First-principles data

| Formula | System | Method | Remark | Result |
|---|---|---|---|---|
| amorphous HfO2 with 6.7 OH per nm² | reaction [C4H10O3P]H* + Hf(OtBu)4 → [C4H10O3P]Hf(OtBu)3* + tBuOH (Hf(OtBu)4 = tetrakis(tert-butoxo)hafnium) at a full inhibitor layer of butylphosphonic acid (bound by BuPO3H2 + OH* → PC4H10O3* + H2O; 3.3 per nm²), 1.19 nm² cell, gas at 10 Pa | transition-state theory on rev-vdW-DF2//r2SCAN+rVV10 | not checked against measurements; one patch of a glass that a learned potential made; with estimated vibrations | log10 of the reverse rate constant in s⁻¹ at 250 °C 11.5; log10 of the reaction probability at 250 °C -18.4 |
| methylated amorphous SiO2 (a model of SiOCH), with 2.8 Si-CH3 and 1.4 OH per nm², carrying the product of O-H* + Ru(PhEt)(Et-chd) → O-Ru(PhEt)(Et-chd·H)* | reaction Ru(PhEt)(Et-chd·H)* + H2 → Ru(Et-chd·H)(H2)* + PhEt (with further changes of bonds), 1.45 nm² cell, gas at 10 Pa | transition-state theory on optB88-vdW//r2SCAN+rVV10 | not checked against measurements; a lower path may exist; a structure isn't fully relaxed; an unconfirmed saddle; one patch of a glass that a learned potential made; other bonds change too; the saddle may be that of another motion; the slab may have a lower form; with estimated vibrations | log10 of the reverse rate constant in s⁻¹ at 250 °C -0.6 |
| clean (110) facet of W | reaction C4H9* + H2O → C4H10 + OH* at a full inhibitor layer of butanethiol (bound by BuSH → C4H9* + S* + ½ H2; 2.7 per nm²), 1.48 nm² cell, gas at 10 Pa | transition-state theory on rev-vdW-DF2//r2SCAN+rVV10 | r2SCAN+rVV10 missed its lab check on layers' densities and losses | log10 of the reverse rate constant in s⁻¹ at 250 °C -1.3; Arrhenius activation energy of the gaseous product's desorption step, 250 °C 0.36 eV; log10 k_des (k_des in s⁻¹) for the gaseous product at 250 °C 12.6; log10 of the reaction probability at 250 °C -8.0 |
| OH-terminated amorphous Al2O3 (7.2 OH nm⁻²) | reaction [C4H4N]* + MoCl5 → Cl* + [C4H4N]MoCl4 at a full inhibitor layer of pyrrole (bound by pyrrole + OH* → C4H4N* + H2O; 2.7 per nm²), less one molecule per cell,, 1.11 nm² cell, gas at 10 Pa | transition-state theory on optB88-vdW//r2SCAN+rVV10 | not checked against measurements; from a constrained structure, not a true saddle; in the adsorbed product the ligand only bridges to the surface; one patch of a glass that a learned potential made; the slab has a lower form; with estimated vibrations | log10 of the reverse rate constant in s⁻¹ at 400 °C 11.5 |
| clean (110) facet of Mo | reaction C6H17N2Si* + H2 → SiMe2(NMe2)2 + H* at a full inhibitor layer of bis(dimethylamino)dimethylsilane (bound by SiMe2(NMe2)2 → SiC6H17N2* + ½ H2; 2.0 per nm²), 1.54 nm² cell, gas at 10 Pa | transition-state theory on r2SCAN+rVV10 | this method missed its lab check on layers' densities and losses; a barrierless path may exist; a higher saddle may lie on the way | log10 of the reverse rate constant in s⁻¹ at 250 °C 10.6; log10 of the reaction probability at 250 °C -1.9 |
| bare TiN(100) | reaction Mo(NtBu)2(NMe2)2 → Mo(NtBu)2(NMe2)* + NMe2* (Mo(NtBu)2(NMe2)2 = bis(tert-butylimido)bis(dimethylamido)molybdenum) at a full inhibitor layer of pyridine (bound by pyridine → C5H4N* + ½ H2; 4.5 per nm²), less one molecule per cell,, 1.78 nm² cell, gas at 10 Pa | transition-state theory on optB88-vdW//r2SCAN+rVV10 | not checked against measurements; a product has no bond to the surface, and might desorb; from a constrained structure, not a true saddle; with estimated vibrations | log10 of the reverse rate constant in s⁻¹ at 250 °C 10.4 |
| clean (0001) facet of Ru | reaction [C4H7O]* + Hf(MeCp)2Me(OMe) → Me* + [C4H7O]Hf(MeCp)2(OMe)* (Hf(MeCp)2Me(OMe) = methoxo(methyl)bis(methylcyclopentadienyl)hafnium) at a full inhibitor layer of butanal (bound by butanal → C4H7O* + ½ H2; 3.8 per nm²), 1.57 nm² cell, gas at 10 Pa | transition-state theory on rev-vdW-DF2//r2SCAN+rVV10 | not checked against measurements; a product has no bond to the surface, and might desorb; an unconfirmed saddle; with estimated vibrations | log10 of the reverse rate constant in s⁻¹ at 250 °C -3.5 |
| clean (111) facet of Cu | reaction [C5H7O2]* + HfCp2Cl2 → Cl* + [C5H7O2]Hf(C5H5)2Cl* (HfCp2Cl2 = dichlorobis(cyclopentadienyl)hafnium) at a full inhibitor layer of acetylacetone (enol) (bound by Hacac → C5H7O2* + ½ H2; 2.7 per nm²), 1.48 nm² cell, gas at 10 Pa | transition-state theory on rev-vdW-DF2//r2SCAN+rVV10 | not checked against measurements; a higher saddle may lie on the way; a product has no bond to the surface, and might desorb; an unconfirmed saddle; with estimated vibrations | log10 of the reverse rate constant in s⁻¹ at 250 °C -2.5 |